First-principles data

The reaction Ta(NtBu)(NMe2)3 → C10H26N4Ta* + H* (by C-H scission; Ta(NtBu)(NMe2)3 = (tert-butylimido)tris(dimethylamido)tantalum) at a full inhibitor layer of (dimethylamino)trimethylsilane (bound by SiMe3(NMe2) → SiC5H14N* + ½ H2; 2.0 per nm²) on bare W(110) (1.48 nm² cell) was studied in r2SCAN+rVV10 (remark: not checked against measurements; the inhibitors move aside, over an unknown barrier), where its transition-state energy (relative to the separated reactants) equals 0.67 eV, its activation barrier (from the adsorbed state) equals 1.41 eV, its shift of the transition-state energy by the inhibitor (inhibited less uninhibited surface, each at its best site) equals 4.70 eV and its reaction energy (from the separated reactants to the adsorbed products) equals -0.50 eV.
Within HISS, an AsGaIn≡As• centre near the interface of Al2O3 on As-terminated In0.5Ga0.5As(001) (at a depth of 0.9 Å in In0.5Ga0.5As, measured from interface 1 between its upper As-terminated (001) face and Al2O3) (remark: one site in one model; the carrier is trapped on other atoms nearby; the same calculation in HSE06 failed its lab check on Si and SiC) is found to have an effective correlation energy U (charge 0) of 0.59 eV.
Within rev-vdW-DF2, SiCl2 adsorbed on Cu(111) is found to have a zero-point energy change on adsorption of 0.03 eV, a net Bader charge on the adsorbate of 0.04 e, a work function change on adsorption (one adsorbate per 0.9 nm²) of 0.22 eV and a highest harmonic wavenumber of the adsorbate of 497 cm-1.
Within r2SCAN+rVV10 with HSE06 band edges, Sn on Te's site in zinc-blende CdTe in F-43m (in the growth that favours it most, with chemical potentials relative to the elements of 0 eV for Sn and -1.03 eV for Te) (remark: not checked against measurements) is found to have a formation energy with Fermi level at valence band top (charge +3) of 1.41 eV, a formation energy with Fermi level at valence band top (charge +2) of 1.01 eV, a formation energy with Fermi level at valence band top (charge +1) of 1.56 eV, a formation energy with Fermi level at valence band top (charge 0) of 1.97 eV, a formation energy with Fermi level at valence band top (charge -2) of 4.38 eV and a formation energy with Fermi level in mid gap of 1.97 eV.
Within r2SCAN with semicore states, a Ga atom (bonded to 4 O at 1.78 to 1.88 Å) in amorphous Ga2O3 (defect-free, quenched sample 2) (remark: such values missed their lab check; a learned potential made the glass) is found to have a quadrupole coupling C_Q of ⁷¹Ga of 23.8 MHz.
O-site C in hexagonal lanthanum sesquioxide (substitutional 1a site bonded to 6 La and 6 O, mean bond length at the site 2.94 Å, atoms exchanged with the pure elemental phases) was studied in HSE06 (remark: not checked against measurements), where its formation energy with Fermi level at valence band top (charge -1) equals 11.30 eV and its formation energy with Fermi level at valence band top (charge -2) equals 14.93 eV.
gaseous VS (name: vanadium monosulfide) was studied in PBE0-D3(BJ)//ωB97X-D3(BJ) (remark: not checked against measurements), where its vertical ionization energy equals 7.70 eV, its adiabatic ionization energy equals 7.69 eV and its vertical electron affinity equals 1.13 eV.
Intact adsorbed PhSH on Ru(0001)-(2×2) with 0.25 ML of O in hcp sites (0.99 nm⁻² coverage) was studied in r2SCAN on r2SCAN+rVV10 geometries (remark: at best metastable, as a reacted form is lower), where its work function with the adsorbate equals 4.40 eV.
Within ωB97X-D3(BJ), gaseous CH3CH2OCH3 is found to have a dipole moment of 1.30 D.
The reaction H2S(g) → S(surface) + H2(g) on initially clean NiAl(110) after adsorption of 13.0 S atoms per nm² (periodic surface cell, 0.92 nm² in area) was studied in r2SCAN+rVV10 (remark: this method missed its lab check; a rebuilt layer, which a real surface needn't reach), where its mean reaction energy (from zero up to this coverage) equals -1.16 eV.
Within r2SCAN + T-matrix and Boltzmann transport, N-site O in wurtzite aluminium nitride in P6_3mc, no. 186 (charge state -1, off-center O, free-carrier scattering neglected, defect concentration 1×10²⁰ cm⁻³, directionally averaged) (remark: this method missed its lab check on dopants that give free carriers) is found to have a lattice thermal conductivity at 300 K (with only the defect's mass change) of 344 W/(m K).
Within r2SCAN+rVV10, rutile TiO2 with 1 Pb for Ti and 1 O vacancy in 16 formula units (lowest arrangement found, stress-free, space group Cm) (remark: not checked against measurements; the rutile cell is partly reconstructed; the rutile cell can't hold a distortion that may lower it) is found to have a mean bond length of Ti of 1.941 Å, a shortest bond of Ti of 1.752 Å, an effective coordination number of Ti of 5.6, a largest displacement of Ti from its ideal site of 0.38 Å, a mean bond length of Pb of 2.295 Å and a shortest bond of Pb of 2.192 Å.
Within detailed balance with unit sticking on optB88-vdW//rev-vdW-DF2, CO adsorbed on Mo(110) (remark: the same calculation in rev-vdW-DF2 missed its lab check on binding energies) is found to have a log10 of the desorption rate constant in s⁻¹ (200 °C) of -4.0, a log10 of the desorption rate constant in s⁻¹ (300 °C) of -0.5 and a log10 of the desorption rate constant in s⁻¹ (400 °C) of 1.8.
P in place of one Si atom 0.4 Å below the Si-terminated NbSi2(10-12) surface was studied in r2SCAN+rVV10 on rescaled rev-vdW-DF2 geometries (remark: the same calculation in rev-vdW-DF2 missed its lab check on pure metals), where its substitution energy (P taken from gaseous PH3 minus 3/2 H2, Si returned to solid Si) equals -1.11 eV and its segregation energy (from the like site 4.1 Å deep, negative if this site is favored) equals -0.71 eV.
Ta-site Gd in B-ditantalum pentoxide was studied in HSE06 (remark: a further charge may be stable), where its highest stable charge equals 0.00 e and its lowest stable charge equals -2 e.
the 180° domain wall on (010) in polar orthorhombic (Pca21) ZrO2 (reversed tetragonal pattern, in-register polar layers, locally Pbca, under -1% biaxial strain across the polar axis) was studied in PBEsol (remark: not checked against measurements), where its wall energy equals -34 mJ/m², its barrier for the whole wall to move one step (with oxygen staying in its cation tetrahedron) equals 399.4 mJ/m² and its change in polarization across the wall (with oxygen staying in its cation tetrahedron) equals 115.4 μC/cm².
the gas-phase reaction AlF3 + HCOOH → Al(HCOO)F2 + HF was studied in ωB97X-D3(BJ), where its reaction entropy at 298 K and 1 bar equals -28.1 J/(mol K) and its zero-point contribution to the reaction enthalpy equals -5.1 kJ/mol.
the gas-phase silylation reaction TaCl5 + SiHCl3 → Ta(SiCl3)Cl4 + HCl was studied in PW6B95-D3(BJ)//ωB97X-D3(BJ) (remark: not checked against measurements), where its reaction enthalpy at 298 K equals 111.3 kJ/mol.
The band of the skeletal bend at N bonded to two C and Hf (mixed with the skeletal bend at Hf bonded to three N and Si; the higher in wavenumber of 2 such; 2 modes per cell) at the reacting site after the step Si-H* + Hf(NEtMe)4 → Si-Hf(NEtMe)3* + HNEtMe on hydrogen-terminated silicon (100)-(2×1) with one hydrogen atom at each end of every dimer (computational cell 1.2 nm² in area) was studied in r2SCAN+rVV10 (remark: not checked against measurements; this method's intensities are noisy on Si and Ge, and weak ones by twofold or more; the product may have lower forms), where its infrared intensity (per cell, field normal to the surface) equals 9.6 km/mol.
A Ti atom (bonded to 4 O) of gaseous tetramethoxotitanium (Ti(OMe)4) (free molecule) was studied in PBEsol ΔSCF on r2SCAN+rVV10 geometries (remark: its calibration, in a metal, may not carry over; less sure for a transition metal in a compound), where its core-level Ti 2p3/2 binding energy (from the vacuum level, calibrated to one measured line) equals 462.31 eV.
Within LAK on r2SCAN geometries, a Ga atom (neighbours O at 1.84, 1.84, 1.85 and 1.87 Å; nearest metal Zn at 2.95 Å; 2.94 Å from the defect) at interstitial H (charge 0; as H on metal; nearest metals Zn at 1.8 Å, Zn at 1.8 Å, Ga at 2.9 Å, Ga at 2.9 Å and Zn at 3.2 Å) in amorphous phase of In-Ga-Zn-O with 1:3:6 cation stoichiometry (remark: a learned potential made the glass; the structure isn't a minimum in HSE06; this form is never the stable one in HSE06) is found to have a net s spin on the atom (in its PAW sphere) of -0.003 electrons, a net p spin on the atom (in its PAW sphere) of -0.004 electrons and a net d spin on the atom (in its PAW sphere) of 0.003 electrons.
polar orthorhombic (Pca21) ZrO2 with Mg on 3.12% of the cation sites and compensating vacancies on 1.56% of the O sites (stress-free, one quasi-random Zr31MgO63 cell) was studied in r2SCAN (remark: not checked against measurements), where its lattice constant a equals 5.277 Å, its lattice constant b equals 5.070 Å and its lattice constant c equals 5.107 Å.
Within r2SCAN+rVV10, the reaction O-Hf(NEtMe)3* + MeNH2 → O-Hf(NHMe)(NEtMe)2* + HNEtMe (co-reactant's ligand exchange; following O-H* + Hf(NEtMe)4 → O-Hf(NEtMe)3* + HNEtMe; the grafted Hf is bonded to one O and one OH of the surface) on α-cristobalite SiO2(101) with 4.9 single silanols per nm² (1.63 nm² cell) (remark: this method missed its lab check on barriers; a barrierless path may exist; a lower path may exist) is found to have an activation barrier (from the adsorbed state) of 1.09 eV and a transition-state energy (relative to the separated reactants) of 0.26 eV.
Al-site Zr in alpha-aluminum(III) oxide in R-3c, no. 167 (charge -1, spin 1, about C3 symmetry, nucleus: Al with 6 O at 1.84 to 1.97 Å, 4.76 Å from the atom with the most spin, mean of 3 alike) was studied in PBEsol on HSE06 geometries (remark: the sign means little, as η is near 1), where its quadrupole coupling eQVzz/h of ²⁷Al equals 2.01 MHz.
*Ta(CO)4 → *Ta(CO)3 + *CO on the Al-terminated (110) facet of Al3Ta was studied in r2SCAN+rVV10//rev-vdW-DF2 (remark: the same calculation in rev-vdW-DF2 missed its lab check), where its activation barrier from the adsorbed reactant equals 0.59 eV.
Within RPBE ΔSCF on r2SCAN+rVV10 geometries, an S atom (in F2S, which has no bond to the surface; bonded to 2 F) of reacted SF6 (split into F2S (with no bond to the surface) and 4 × F (on Ti)) on TiN(100) (clean surface) (0.86 nm⁻² coverage) (remark: its lab check passed, but had no case like this; other products may be lower; a charge-transfer final state, so the main line may lie higher) is found to have a core-level S 2p3/2 binding energy (from the Fermi level, calibrated to one measured line) of 164.67 eV.
A Zn atom (neighbours O at 1.88, 1.95, 2.03 and 2.07 Å; H at 1.92 Å; nearest metal Zn at 2.81 Å; 1.92 Å from the defect) at interstitial H (charge 0; as H on metal; nearest metals Zn at 1.7 Å, Zn at 1.9 Å, Zn at 2.9 Å, Zn at 3.0 Å and Ga at 3.1 Å) in amorphous GaZnO_x (Ga/Zn = 1/2) was studied in HSE06 on r2SCAN geometries (remark: a learned potential made the glass; the isotropic part lacks core polarization; this form is never the stable one in HSE06), where its isotropic ⁶⁷Zn hyperfine coupling equals -35.4 MHz, its principal ⁶⁷Zn hyperfine value (smallest in size) equals -23.5 MHz, its principal ⁶⁷Zn hyperfine value (middle in size) equals -37.7 MHz and its principal ⁶⁷Zn hyperfine value (largest in size) equals -44.9 MHz.
Within binary-encounter-Bethe (BEB) theory on Hartree-Fock orbitals with an ωB97M-V threshold, gaseous RuH2(PF3)4 (name: dihydridotetrakis(trifluorophosphine)ruthenium) (remark: not checked against measurements; Hartree-Fock's electronic state may differ from DFT's) is found to have a total electron-impact ionization cross section at 100 eV of 24.2 Å², a total electron-impact ionization cross section at 200 eV of 22.1 Å², a total electron-impact ionization cross section at 500 eV of 14.5 Å² and a total electron-impact ionization cross section at 1000 eV of 9.22 Å².
Within r2SCAN on HSE06 geometries, Li on Zn's site next to N on O's site in InGaZnO4 in P2/m (Ga and Zn ordered in rows, charge -1, spin 1/2, on the O site with 2 Ga and 2 Zn at a mean 2.03 Å, about Cs symmetry, nucleus: O with 2 Ga at 1.85 to 2.09 Å, 1 Zn at 1.95 Å and 1 Li at 1.99 Å, 2.78 Å from the atom with the most spin, mean of 2 alike) (remark: in a test radical the isotropic part was over 25% off the all-electron value) is found to have an isotropic ¹⁷O hyperfine coupling a of -13.7 MHz and an axial ¹⁷O hyperfine coupling b (A∥ = a + 2b) of -5.15 MHz.
Within PBE0-D3(BJ) on r2SCAN+rVV10 geometries, the reaction Zr-O + HF → Zr-F + H-O of one molecule with one Zr-O bond in vitreous Zr2Al2O7 (attack at Zr in 8-fold O coordination, breaking a typical 2.28 Å bond to O, which has 2 Al and 2 Zr nearest neighbors and bond angles of 99°, 102° and 135° with that bond) (remark: the same calculation in r2SCAN+rVV10 missed its lab check on reaction energies; a learned potential made the glass; other bonds change too; the search is unsure in glasses with a metal; the molecule falls apart with no barrier; the attacked bond doesn't fully break) is found to have a reaction energy (from the free gas and the empty glass, negative if favourable) of 0.46 eV.
Within RPBE on r2SCAN+rVV10 geometries, 1H-MoS2 monolayer, free-standing, with one top-side S point vacancy and one Fe atom (remark: not checked against measurements; assumes that the spin changes freely) is found to have a barrier to pass through the sheet from where it lands (from above) of 3.31 eV and a barrier to pass through the sheet from where it lands (from below) of 1.98 eV.
Within PBEsol on r2SCAN geometries, one excess Ca atom in hydrogenated a-SiN at 20 at.% H (q = +2, midgap Fermi level, mean over the most stable site in each supercell) (remark: not checked against measurements; the glass is a bond-switching model; the guest binds to a flaw of the glass in some cells) is found to have a solution energy (against bulk Ca) of -1.52 eV and a solution energy (against a free Ca atom) of -3.63 eV.